DFT results

r²SCAN+rVV10 run on hydrogenated amorphous silicon carbonitride (SiCN:H) with 39% H (modelled as Si36N22C28H54), reaction Si-C + HCl → Si-Cl + H-C of one molecule with one Si-C bond, at one 1.89 Å bond picked for a low transition state and for a low product, with the attacked Si bonded to 1 H, 1 N and 2 C, and the leaving C to 1 H and 3 Si at angles of 90°, 110° and 146° to the bond (remark: this method missed its lab check on reaction energies; the glass is a bond-switching model) finished: ΔGr (T = 25 °C, pi = 1 bar for every gas) = -1.56 eV, ΔGr (T = 400 °C, pi = 1 bar for every gas) = -0.99 eV, ΔGr (T = 900 °C, pi = 1 bar for every gas) = -0.25 eV
r²SCAN+rVV10 run on amorphous Si44N62H26 (a model of SiN:H at 20 at.% H concentration), reaction Si-N + HF → Si-F + H-N of one molecule with one Si-N bond, at one 1.78 Å bond picked for a low transition state, with the attacked Si bonded to 4 N, and the leaving N to 1 H and 2 Si at angles of 112° and 133° to the bond (remark: this method missed its lab check on reaction energies; the glass is a bond-switching model; the attacked bond doesn't fully break) finished: ΔGr (T = 25 °C, pi = 1 bar for every gas) = -0.15 eV, ΔGr (T = 400 °C, pi = 1 bar for every gas) = 0.45 eV, ΔGr (T = 900 °C, pi = 1 bar for every gas) = 1.23 eV
r²SCAN+rVV10 run on a-SiOCN (11 at.% H, Si40O40N18C10H14 supercell), reaction Si-N + HCl → Si-Cl + H-N of one molecule with one Si-N bond, at one 1.72 Å bond picked for a low transition state, with the attacked Si bonded to 1 O and 3 N, and the leaving N to 1 H and 2 Si at angles of 116° and 116° to the bond (remark: this method missed its lab check on reaction energies; the glass is a bond-switching model; the attacked bond doesn't fully break) finished: ΔGr (T = 25 °C, pi = 1 bar for every gas) = 0.07 eV, ΔGr (T = 400 °C, pi = 1 bar for every gas) = 0.65 eV, ΔGr (T = 900 °C, pi = 1 bar for every gas) = 1.41 eV
r²SCAN+rVV10 run on BPSG dielectric containing three boron and two phosphorus atoms per 14 silicon atoms (represented by Si28B6P4O75), reaction P-O + HF → P-F + H-O of one molecule with one P-O bond, at one 1.56 Å bond picked for a low transition state, with the attacked P bonded to 4 O, and the leaving O to 1 P and 1 Si at an angle of 147° to the bond (remark: this method missed its lab check on reaction energies; the glass is a bond-switching model) finished: ΔGr (T = 25 °C, pi = 1 bar for every gas) = -0.03 eV, ΔGr (T = 400 °C, pi = 1 bar for every gas) = 0.55 eV, ΔGr (T = 900 °C, pi = 1 bar for every gas) = 1.30 eV
r²SCAN+rVV10 run on amorphous silicon oxycarbide with 9% C and no H (modelled as Si42C10O64), reaction Si-O + H2 → Si-H + H-O of one molecule with one Si-O bond, at one 1.63 Å bond picked as typical, with the attacked Si bonded to 4 O, and the leaving O to 2 Si at an angle of 134° to the bond (remark: this method missed its lab check on reaction energies; the glass is a bond-switching model) finished: ΔGr (T = 25 °C, pi = 1 bar for every gas) = 2.22 eV, ΔGr (T = 400 °C, pi = 1 bar for every gas) = 2.70 eV, ΔGr (T = 900 °C, pi = 1 bar for every gas) = 3.36 eV
r²SCAN+rVV10 run on porous organosilicate glass (SiCOH) with two methyl groups to three Si (modelled as Si27C18O45H54), reaction Si-O + HBr → Si-Br + H-O of one molecule with one Si-O bond, at one 1.64 Å bond picked for a low transition state, with the attacked Si bonded to 3 O and 1 C, and the leaving O to 2 Si at an angle of 128° to the bond (remark: this method missed its lab check on reaction energies; the glass is a bond-switching model) finished: ΔGr (T = 25 °C, pi = 1 bar for every gas) = 0.37 eV, ΔGr (T = 400 °C, pi = 1 bar for every gas) = 0.90 eV, ΔGr (T = 900 °C, pi = 1 bar for every gas) = 1.55 eV
r²SCAN+rVV10 run on borosilicate glass with four B to 15 Si (modelled as Si30B8O72), reaction Si-O + HF → Si-F + H-O of one molecule with one Si-O bond, at one 1.63 Å bond picked as typical, with the attacked Si bonded to 4 O, and the leaving O to 2 Si at an angle of 124° to the bond (remark: this method missed its lab check on reaction energies; the glass is a bond-switching model) finished: ΔGr (T = 25 °C, pi = 1 bar for every gas) = 0.36 eV, ΔGr (T = 400 °C, pi = 1 bar for every gas) = 0.90 eV, ΔGr (T = 900 °C, pi = 1 bar for every gas) = 1.58 eV
r²SCAN+rVV10 run on amorphous SiBCN with 8% H (modelled as Si28B24N54C8H10), reaction Si-C + H2O → Si-OH + H-C of one molecule with one Si-C bond, at one 2.01 Å bond picked as typical, with the attacked Si bonded to 2 N and 2 C, and the leaving C to 4 Si at angles of 91°, 115° and 117° to the bond (remark: this method missed its lab check on reaction energies; the glass is a bond-switching model; other bonds change too; this glass's gap and easiest reactions may be those of defects) finished: ΔGr (T = 25 °C, pi = 1 bar for every gas) = 1.85 eV, ΔGr (T = 400 °C, pi = 1 bar for every gas) = 2.56 eV, ΔGr (T = 900 °C, pi = 1 bar for every gas) = 3.48 eV
r²SCAN+rVV10 run on PSG with a 1:8 P:Si atomic ratio (modeled as Si32P4O74), reaction P=O + H2O → P(OH)-OH of one molecule with one P=O bond, at one 1.45 Å bond picked as typical, with the attacked P bonded to O at 1.45, O at 1.57, O at 1.57 and O at 1.58 Å, and the double bond's O to 1 P (remark: this method missed its lab check on reaction energies; the glass is a bond-switching model) finished: ΔGr (T = 25 °C, pi = 1 bar for every gas) = 0.92 eV, ΔGr (T = 400 °C, pi = 1 bar for every gas) = 1.52 eV, ΔGr (T = 900 °C, pi = 1 bar for every gas) = 2.29 eV
r²SCAN+rVV10 run on a-SiCN:H with 21 at.% H (modeled as Si46N32C26H28), reaction Si-H + H2O → Si-OH + H2 of one molecule with one Si-H bond, at one 1.48 Å bond picked as typical, with the attacked Si bonded to 1 H, 1 N and 2 C, and the leaving H to 1 Si (remark: this method missed its lab check on reaction energies; the glass is a bond-switching model; this glass's gap and easiest reactions may be those of defects) finished: change in Gibbs free energy for reaction plus byproduct release to the gas at 1 bar per gaseous species and 25 °C = -0.88 eV, change in Gibbs free energy for reaction plus byproduct release to the gas at 1 bar per gaseous species and 400 °C = -0.75 eV, change in Gibbs free energy for reaction plus byproduct release to the gas at 1 bar per gaseous species and 900 °C = -0.62 eV
r²SCAN+rVV10 run on a-SiOₓ (x = 1.5, Si44O66 model), reaction Si-Si + H2O → Si-OH + H-Si of one molecule with one Si-Si bond, at one 2.33 Å bond picked as typical, with the attacked Si bonded to 3 O and 1 Si, and the leaving Si to 1 O and 3 Si at angles of 104°, 108° and 114° to the bond (remark: this method missed its lab check on reaction energies; the glass is a bond-switching model) finished: ΔGr (T = 25 °C, pi = 1 bar for every gas) = -0.12 eV, ΔGr (T = 400 °C, pi = 1 bar for every gas) = 0.52 eV, ΔGr (T = 900 °C, pi = 1 bar for every gas) = 1.33 eV
r²SCAN+rVV10 run on a-SiC:H with 42 at.% H (modeled as Si40C44H60), reaction Si-C + H2 → Si-H + H-C of one molecule with one Si-C bond, at one 1.97 Å bond picked for a low transition state, with the attacked Si bonded to 3 C and 1 Si, and the leaving C to 2 H and 2 Si at angles of 103°, 110° and 130° to the bond (remark: this method missed its lab check on reaction energies; the glass is a bond-switching model) finished: ΔGr (T = 25 °C, pi = 1 bar for every gas) = 0.27 eV, ΔGr (T = 400 °C, pi = 1 bar for every gas) = 0.77 eV, ΔGr (T = 900 °C, pi = 1 bar for every gas) = 1.43 eV